Calculated properties

## PtAg3 (space group P63/mmc)
DFT-r2SCAN results
formation enthalpy: 0.0 eV per atom

## Sr8Bi3SbTe2 (space group P1)
r2SCAN+rVV10 results
formation enthalpy: -1.4 eV per atom

## NiIn3 (space group P4/nmm)
DFT-r2SCAN results
formation enthalpy: -0.1 eV per atom

## Cu4Mg8Al3SiSe16 (space group P1)
r2SCANh results
formation enthalpy: -1.1 eV per atom

## YSc8GaS10 (space group P-1)
DFT-r2SCAN results
formation enthalpy: -2.1 eV per atom

## Ti2W7N10 (space group P4/mmm)
DFT-r2SCAN results
formation enthalpy: -0.8 eV per atom

## Pd7Sc2Nb12Mo8Se8S32 (space group R3m)
DFT-r2SCAN results
formation enthalpy: -1.1 eV per atom

## ordered Li2MgGe0.5Si1.5Te2S4 (space group P1)
DFT-r2SCAN results
formation enthalpy: -0.9 eV per atom

## TiPd5In4 (space group Cmmm)
DFT-r2SCAN results
formation enthalpy: -0.6 eV per atom

## NaSr4GaAs2Te3 (space group P2/m)
r2SCAN+rVV10 results
formation enthalpy: -1.5 eV per atom

## PbTiO3 (space group R-3)
r2SCAN+U+rVV10 results
formation enthalpy: -2.5 eV per atom
experimental value: PbTiO3 (P4mm): formation enthalpy -1195 kJ/mol (298 K)

## Pt3Si (space group P4/nmm)
DFT-PBEsol results
formation enthalpy: -0.6 eV per atom
experimental value: Pt3Si (phase not stated): formation enthalpy -211 kJ/mol, or -0.546 eV/atom (298 K)

## Tl2TiO3 (space group Cmc21)
HSEsol results
formation enthalpy: -1.9 eV per atom

## Li2Cu2SiTe3Se (space group Pnma)
DFT-r2SCAN results
formation enthalpy: -0.5 eV per atom

## K2Si4O9 (space group P-1)
DFT-r2SCAN results
formation enthalpy: -2.8 eV per atom
experimental value: K2Si4O9 (β): formation enthalpy -4330.4 kJ/mol, or -2.9921 eV/atom (298 K)

## BaReAsO7 (space group P21)
DFT-r2SCAN results
formation enthalpy: -2.1 eV per atom

## Ni2InSnO6 (space group R3)
DFT-r2SCAN results
formation enthalpy: -1.5 eV per atom

## Ni6PtGa (space group Fm-3m)
DFT-r2SCAN results
formation enthalpy: -0.2 eV per atom

## Ba2In2Se5 (space group Pna21)
r2SCAN+rVV10 results
formation enthalpy: -1.5 eV per atom

## Ir2As (space group Fm-3m)
r2SCAN+rVV10 results
formation enthalpy: 0.0 eV per atom

## Mg5NiPt2O8 (space group P4/mmm)
r2SCAN+U results
formation enthalpy: -1.9 eV per atom

## La4Ru (space group I41/amd)
DFT-r2SCAN results
formation enthalpy: -0.2 eV per atom

## NaAlTe2 (space group Pna21)
r2SCAN+rVV10 results
formation enthalpy: -0.8 eV per atom

## La8RuTa7O31N (space group P1)
DFT-r2SCAN results
formation enthalpy: -3.3 eV per atom